1. alpha-quartz silicon(IV) oxide in P3221, defect pair of As on the Si site and a missing O atom, charge 0, spin 1/2, about C1 symmetry, nucleus: O with 2 Si at 1.62 to 1.63 Å, 1.63 Å from the atom with the most spin: r²SCAN on HSE06 geometries ¹⁷O quadrupolar coupling constant CQ -5.30 MHz, Voronoi atomic spin population ρ 0.039 electrons
2. amorphous InGaZnO4 of low density (5.53 g/cm³), O atom (neighbours Ga at 1.85 Å (which has 5 O), Zn at 1.97 Å (5 O), Zn at 1.98 Å (5 O); 2.31 Å from the defect) with the most spin in its sphere at interstitial H (charge 0; as H on metal; nearest metals Zn at 1.8 Å, Zn at 1.8 Å, Zn at 2.8 Å, Ga at 3.1 Å and Ga at 3.1 Å): LAK on r²SCAN geometries (remark: a learned potential made the glass; the structure isn't a minimum in HSE06; this form is never the stable one in HSE06) site-projected s spin magnetisation (PAW sphere) 0.006 electrons, np↑ − np↓ within the atomic PAW sphere 0.209 electrons